First-principles data

ordered In<sub>0.5</sub>Ga<sub>0.5</sub>P (Cmmm), at 3 GPa / N12 / ε(0): 11.0
NaAg<sub>2</sub>InCl<sub>6</sub> (sodium silver indium chloride) (R3), (0001)-plane biaxial strain: -4.5% / r²SCAN+D3(BJ) / ε(0): 7.2
Zn<sub>2</sub>SnSe<sub>4</sub> (zinc tin selenide) (I-4), at 1.5 GPa / DFT-PBEsol (remark: doubtful) / ε(0): 12.3
Cs2Ag2TiSe4 (C222) / DFT-PBEsol / ε(0): 9.7